Calculated properties

When a film of TiN on In<sub>2</sub>AsP (110) is calculated with r²SCAN, the interfacial energy per unit area (γ<sub>int</sub>) is 1.73 J/m2. When ZrGe2 on Ge(111) is calculated with r²SCAN, the interfacial energy per unit area (γ<sub>int</sub>) is 1.08 J/m2. We ran r²SCAN on ScAs on CdSe(10-10) and found that its interfacial energy per unit area (γ<sub>int</sub>) is -0.0839 J/m2. When a film of Rh on Ga<sub>2</sub>AsSb (001) is calculated with r²SCAN, the interfacial energy per unit area (γ<sub>int</sub>) is -0.333 J/m2. We ran r²SCAN on a film of Na on InAs (100) and found that its interfacial energy per unit area (γ<sub>int</sub>) is -0.736 J/m2. When a film of Ga on CdTe (001) is calculated with r²SCAN, the interfacial energy per unit area (γ<sub>int</sub>) is 0.405 J/m2. When a film of Er<sub>3</sub>Si<sub>5</sub> on AlSb (110) is calculated with r²SCAN, the interfacial energy per unit area (γ<sub>int</sub>) is -0.0975 J/m2. We ran r²SCAN on La on Cd2SeTe(110) and found that its interfacial energy per unit area (γ<sub>int</sub>) is -4.26 J/m2.